- Al2B (P-3m1): r²SCAN volume 13 Å³/atom